Computed values

sodium cobalt sulfide (NaCo4S4) [I4/m], double counting: fixed, kelvin: 600; PBEsol+DMFT at 600 K with a fixed double counting; magnetic-ion character at the poorer band edge in DMFT, set to 0 if gapless or if a wide band determines the gap 0.0 %